Calculated properties

Formula  System  Theory  Si-N distance at the transition state (a bond that the reaction forms) [Å]  H-O distance at the transition state (a bond that the reaction forms) [Å]  H-N distance at the transition state (a bond that the reaction forms) [Å]  N-H distance at the transition state (a bond that the reaction breaks) [Å]  O-H distance at the transition state (a bond that the reaction breaks) [Å]  Si-N distance at the transition state (a bond that the reaction breaks) [Å]
(101) surface of α-cristobalite SiO2 with 4.9 Q³ silanols per nm²  reaction O-Si(NMe2)3* + NH3 → O-Si(NH2)(NMe2)2* + HNMe2 (co-reactant's ligand exchange; following O-H* + Si(NMe2)4 → O-Si(NMe2)3* + HNMe2; the grafted Si is bonded to one O of the surface), 1.63 nm² cell  r2SCAN+rVV10  2.11  2.08  1.07  1.02  1.62  1.95